Computed values

According to r2SCAN+rVV10, a Cl atom (bonded to Mo) of intact adsorbed MoOCl4 on bare NiSi(010), in the setting Pnma, whose b is the shortest axis (coverage 0.89 per nm²) (remark: the thin slab distorts; the surface is metastable, as it has a lower form; at best metastable, as a reacted form is lower) has an internuclear distance of the chlorine-molybdenum bond of 2.31 Å and a vertical offset Δz from the highest non-H atom of the pre-adsorption surface of 4.3 Å.
According to r2SCAN with spin–orbit coupling, yttrium dodecaboride (YB$_{12}$) [Fm$\bar{3}$m] (cell and coordinates from the r²SCAN meta-GGA) has a Fermi velocity averaged over the Fermi surface of 10.9 ×10⁵ m/s.
At the r2SCAN + transition-state theory with a kT/h prefactor level, near-interface regular oxygen atom, a-HfO$_2$ on a-InGa$_3$Zn$_2$O$_8$ (1.0 Å into the amorphous HfO2 from interface 1, total charge +1, reaction: O-H → H on another O, sought towards the channel's middle) (remark: one path at one site in one model; not checked against measurements) shows a log10 k$_r$ (s⁻¹, ZPE-corrected, T = 125 °C) of 10.8 and a log10 k$_r$ (s⁻¹, ZPE-corrected, T = 400 °C) of 11.9.
According to RPBE//r2SCAN+rVV10, the etch step Cl2(g) → Cl (on 1 Al) + Cl (on 1 O) (Cl2 breaking its Cl-Cl bond) on pristine α-Al$_2$O$_3$(0001) (simulation cell with a 1.37 nm² cross-section parallel to the surface) (remark: not checked against measurements) has an energy barrier from the adsorbed state of 0.61 eV, a transition-state energy vs. reactants at infinite separation of 0.37 eV and an energy barrier for the back reaction of 0.56 eV.
According to r2SCAN+rVV10, a C atom (in C2H5; bonded to 3 H and C) of reacted AlEt3 (split into C4H10Al (on Ir and O) and C2H5 (on O)) on (111) surface of iridium with 25% of its fcc hollows occupied by oxygen in a 2×2 superstructure (areal coverage of 0.98 per square nanometer) (remark: other products may be lower) has a smallest bonded C–H distance of 1.09 Å, a longest C–H bond length of 1.11 Å, a length of the C–C bond of 1.51 Å and a vertical offset Δz from the highest non-H atom of the pre-adsorption surface of 2.0 Å.
According to LDA, polar Pca2₁ HfO$_2$ with cation-site V and anion-site N fractions of 6.25% and 3.12% respectively (no applied stress, one SQS realization with cell contents Hf$_{30}$V$_2$O$_{62}$N$_2$) (remark: not checked against measurements) has an a lattice parameter of 5.175 Å, a b-axis lattice constant of 4.956 Å and a lattice parameter c of 4.984 Å.
At the r2SCAN-D4//ωB97X-D3(BJ) level, gaseous Hf(NMe2)3(OiPr) (name: tris(dimethylamido)(isopropoxo)hafnium) (remark: not checked against measurements; the ion is at best metastable) shows an electron affinity (adiabatic) of -0.51 eV and an anion vertical detachment energy of 0.57 eV.
At the r2SCAN-D4//ωB97M-V level, the gas-phase reaction PH2Cl → PH + HCl (remark: not checked against measurements; the products need a change of spin) shows a single-step enthalpy barrier at 298 K of 284.5 kJ mol⁻¹.
At the LAK on r2SCAN geometries level, an O atom (bonded to 1 Ga and 2 Zn at 1.82 to 1.94 Å) in amorphous 2:2:1 indium-gallium-zinc oxide (defect-free quenched configuration #8) (remark: such values missed their lab check; a learned potential made the glass) shows a ¹⁷O quadrupolar coupling constant C_Q of 4.29 MHz.
According to r2SCAN, a Ti dopant on a Hf site adjacent to a N dopant on an O site in ferroelectric orthorhombic hafnium dioxide (ground-state structure at each charge state q) (remark: not checked against measurements) has a charge-state -1 relaxation volume, Fermi level pinned to the valence band edge of -1.2 Å³, a relaxation volume for q = -1, E$_F$ at the CBM of -3.0 Å³, a sensitivity of the defect formation energy to biaxial tensile strain in the (001) plane, charge state -1, electron chemical potential at the VBM of 39 meV/% and a dE_f/dε (uniaxial stress ∥ [100], tensile ε > 0, q = -1, E$_F$ = E$_{VBM}$) of 20 meV/%.
According to r2SCAN-D4//ωB97X-D3(BJ), gaseous HfCp2Cl⁻ (singlet, anion of: chlorobis(cyclopentadienyl)hafnium) has a relative electronic energy of the triplet (singlet = 0) of 0.13 eV.
According to r2SCAN ΔSCF, an In atom (with a share of the trapped electrons; neighbours O at 2.09, 2.10 and 2.13 Å; nearest metal Zn at 2.59 Å; 1.66 Å from the defect) at an O vacancy (charge 0; the missing O was bonded to 1 In and 2 Zn; nearest metals In at 1.7 Å, Zn at 1.7 Å, Zn at 2.6 Å, In at 3.5 Å and In at 3.6 Å) in amorphous In-Zn oxide (In:Zn = 5:1) (remark: not checked against measurements; a learned potential made the glass) has an In 3d core-level shift (CLS) from the mean In binding energy in the pristine film of -0.58 eV.
At the r2SCAN on rescaled RPBE geometries level, interstitial F in Co [Fm-3m] (ferromagnetic, most stable site, F taken from F2 gas) (remark: not checked against measurements; this functional tends to overestimate metals' moments) shows a heat of solution without zero-point correction of 0.82 eV and a dissolution energy with RPBE zero-point correction of 0.85 eV.
At the PBEsol ΔSCF on r2SCAN+rVV10 geometries level, an O atom (in C6MoO6; bonded to C; 2.2 Å above the adsorbate-free surface's top heavy atom; one of 4 alike) of reacted Mo(CO)6 (turned into C6H2MoNO6 (with NH2 from the slab, on Si)) on amorphous Si$_3$N$_4$ bearing 4.3 NH$_2$ groups and 4.3 NH groups per square nanometer (areal coverage of 0.86 per square nanometer) (remark: its lab check passed, but had no case like this; one small patch, and a learned potential made the glass; the surface is metastable, as it has a lower form; other products may be lower) shows an O 1s BE (vs. E$_{vac}$ of the adsorbate-free surface, one-point calibration to experiment) of 537.25 eV.
According to rev-vdW-DF2//r2SCAN+rVV10, MoO2Cl2 adsorbed on a full inhibitor layer of acetic acid (bound by AcOH + OH* → C2H3O2* + H2O; 3.4 per nm²), less one molecule per cell, on amorphous SiO2 with 4.1 OH per nm² (1.45 nm² cell) (remark: not checked against measurements; one patch of a glass that a learned potential made; the slab has a lower form) has an adsorption energy of the intact molecule, negative when bound of -0.63 eV.
According to r2SCAN+rVV10, Ca and Hf co-doped wurtzite AlN (16.7% and 16.7% of cation sites, respectively) (no applied stress, one SQS realization with cell contents Al$_{32}$Ca$_8$Hf$_8$N$_{48}$) has an ε$_{11}$^S (static, ⊥ c) of 9.66 and an ε$_{33}$^S (static) of 12.53.